{"compound": "a single Ir adatom on two layers of pseudomorphic Rh on Ir(111)", "method": "RPBE", "remark": "the same calculation in r2SCAN+rVV10 missed its lab check on metal adatoms; functionals disagree on its spin; the added element's arrangement is assumed", "adatom adsorption energy E_ads (gas-phase atom as zero, negative if bound) [eV]": -4.687}
{"compound": "gaseous RuCl3(NH2)⁺", "system": "doublet, cation of: amidotrichlororuthenium", "method": "ωB97X-D3(BJ)", "ZPE [eV]": 0.846, "lowest harmonic frequency [cm⁻¹]": 108, "max. harmonic vib. freq. [cm⁻¹]": 3595}
{"compound": "the gas-phase protolysis Ru(EtCp)(dmpd) + HI → Ru(EtCp)I + Hdmpd", "system": "Hdmpd: 2,4-dimethyl-1,3-pentadiene, dmpd: 2,4-dimethylpentadienyl", "method": "ωB97M-V//ωB97X-D3(BJ)", "remark": "this method missed its lab check on transition metals' reaction enthalpies", "ΔH_rxn at 298 K [kJ mol⁻¹]": 88.3, "Gibbs free energy change for the reaction at 100 °C and 1 bar [kJ mol⁻¹]": 53.1, "Gibbs free energy change for the reaction at 200 °C and 1 bar [kJ mol⁻¹]": 44.4, "Gibbs free energy change for the reaction at 300 °C and 1 bar [kJ mol⁻¹]": 36.0, "Gibbs free energy change for the reaction at 400 °C and 1 bar [kJ mol⁻¹]": 27.9}
{"compound": "hydrogenated amorphous silicon nitride (a-SiN:H, 20 at.% H, Si44N62H26 supercell)", "system": "one NO molecule, one amorphous cell, at the diffusion path's bottleneck, nearest atom 1.28 Å from its center in the gas-free matrix, minimum penetrant–matrix distance O–H 2.04 Å", "method": "transition-state theory on r²SCAN+rVV10", "remark": "not checked against measurements; the glass is a bond-switching model; the search can miss sites where the gas takes an electron or reacts; for the intact gas, which may also react with the glass; the gas reacts beyond the saddle; uncertain by an order of magnitude or more; a real film may be far more permeable", "base-10 logarithm of the gas permeability of that cell in mol/(m·s·Pa) at 25 °C in the dilute limit": -60.2, "base-10 logarithm of the gas permeability of that cell in mol/(m·s·Pa) at 200 °C in the dilute limit": -43.8, "base-10 logarithm of the gas permeability of that cell in mol/(m·s·Pa) at 400 °C in the dilute limit": -35.4}
{"compound": "gas-phase abstraction Hf(N(CH3)2)4 + H → Hf(CH3NCH2)(N(CH3)2)3 + H2", "method": "ωB97M-V//ωB97X-D3(BJ)", "Eckart tunnelling correction κ for the highest-energy TS at 100 °C": 2, "Eckart tunnelling correction κ for the highest-energy TS at 200 °C": 1.6, "Eckart tunnelling correction κ for the highest-energy TS at 300 °C": 1.4, "Eckart tunnelling correction κ for the highest-energy TS at 400 °C": 1.3}
{"compound": "overall reaction NbBr5(g) + (13/4) SiH2Cl2(g) = NbSi2(s) + (5/4) SiBr4(g) + (13/2) HCl(g)", "method": "CCSD(T) with measured sublimation enthalpies and rev-vdW-DF2's formation energy of the solid", "ΔrH(298 K) [eV]": 1.89}
{"compound": "YPtAl", "space_group": "Pnma", "system": "r2SCAN-relaxed structure, b < a < c", "method": "PBEsol + Boltzmann transport with a constant mean free path", "remark": "the same calculation in r2SCAN missed its lab check; the mean Hall coefficient's sign depends on the scattering that is assumed", "ordinary Hall coefficient R0 at 295 K in a weak field parallel to a (negative for electron-like carriers) [×10⁻¹⁰ m³/C]": 0.257, "weak-field ordinary Hall coefficient at 295 K with the magnetic field along the b axis [×10⁻¹⁰ m³/C]": -2.75, "low-field ordinary Hall coefficient RH at 295 K for B ∥ c [×10⁻¹⁰ m³/C]": 1.53, "ordinary ⟨RH⟩ (295 K, B → 0, orientation average) [×10⁻¹⁰ m³/C]": -0.321}
{"compound": "Rh3Ga5", "space_group": "P-1", "system": "r2SCAN-optimized geometry with lattice parameters a < b < c", "method": "HSE06 hybrid DFT", "ρ×λ figure of merit (constant mean free path, from the isotropic average of the conductivity tensor) [×10⁻¹⁶ Ω m²]": 54.9}